Simulation summary

The band of the antisymmetric Si-Cl stretch of Cl bonded to Si (one mode per cell) at the reacting site after the step SiCl2(g) → SiCl2* (at the two atoms of one dimer (bare Si and bare Si)) on clean, 2×1-reconstructed (001) face of silicon (slab model with a cell area of 2.4 nm²) was studied in DFT-PBEsol (remark: not checked against measurements; the product may have lower forms; rough, from few k-points), where its integrated IR absorption intensity per cell, summed over both in-plane polarisations equals 110 km/mol. The band of the scissor of NH2 bonded to Si (one mode per cell) at the reacting site before the step N-HfCl3* + NH3 → N-HfCl2(NH2)* + HCl (earlier: HfCl4 binds at N-H and loses Cl as HCl) on β-Si3N4(0001) with NH2 and NH coverages of 6.0 and 6.0 nm⁻² (slab model with a cell area of 1.5 nm²) was studied in DFT-PBEsol (remark: not checked against measurements), where its infrared intensity I⊥ (per cell, field perpendicular to the surface plane) equals 24 km/mol. Within DFT-PBEsol, the band of the bend of OH bonded to two Al (mixed with the bend of OH bonded to two Al and Hf; the lower in wavenumber of 2 such; 3 modes per cell) at the reacting site after the step O-H* + HfI4 → O-HfI3* + HI on (0001)-oriented α-Al2O3 with a hydroxylated surface (15.3 bridging OH sites/nm²) (slab model with a cell area of 1.4 nm²) (remark: not checked against measurements; the product may have lower forms; rough, from few k-points) is found to have an integrated IR absorption intensity per cell, summed over both in-plane polarisations of 600 km/mol. Within DFT-PBEsol, the band of the bend of CH bonded to two C and Hf (mixed with the C-C stretch of CH bonded to two C and Hf; the 3rd highest in wavenumber of 5 such; 2 modes per cell) at the reacting site before the step O-Hf(C5H5)(NMe2)2* → O-HfH(C5H5)(NMe2)* + MeN=CH2 (earlier: HfCp(NMe2)3 binds at O-H and loses NMe2 as HNMe2) on α-cristobalite SiO2(101) with a single-silanol density of 4.9 nm⁻² (slab model with a cell area of 1.6 nm²) (remark: not checked against measurements; rough, from few k-points) is found to have an integrated IR absorption intensity per cell, summed over both in-plane polarisations of 30 km/mol. Within r²SCAN+rVV10, the band of the Si-H stretch of SiH3 bonded to Si (one mode per cell) at the reacting site after the step SiH4(g) → SiH3* + H* (at the two atoms of one dimer (bare Si and bare Si)) on clean Si0.75Ge0.25(001)-2×1 (2.4 nm² cell) (remark: not checked against measurements; this method's intensities are noisy on Si and Ge, and weak ones by twofold or more; the product may have lower forms) is found to have an infrared intensity I⊥ (per cell, field perpendicular to the surface plane) of 25 km/mol. The band of the bend of GeH bonded to three Ge (4 modes per cell) at the reacting site before the step H2S(g) → SH* + H* (at two bonded surface atoms (bare Ge and bare Ge)) on (110)-oriented germanium with hydrogen surface termination outside the reaction site (slab model with a cell area of 1.4 nm²) was studied in r²SCAN+rVV10 (remark: not checked against measurements; this method's intensities are noisy on Si and Ge, and weak ones by twofold or more), where its infrared intensity I⊥ (per cell, field perpendicular to the surface plane) equals 1.2 km/mol. Within rev-vdW-DF2, the band of the antisymmetric Hf-O stretch of O bonded to four Hf (mixed with the skeletal bend at Hf bonded to two Cl and three O; skeletal bend at Hf bonded to six O; one mode per cell) at the reacting site before the step (O)2HfCl2* + H2O → (O)2HfCl(OH)* + HCl (earlier: HfCl4 binds at O-H and loses Cl as HCl, then the grafted group loses Cl as HCl to another O-H) on HfO2(-111) (monoclinic, hydroxylated, terminal OH 2.3/nm², bridging OH 2.3/nm²) (slab model with a cell area of 1.3 nm²) (remark: not checked against measurements; less sure, as it couples to atoms that were held) is found to have an infrared intensity I⊥ (per cell, field perpendicular to the surface plane) of 12 km/mol.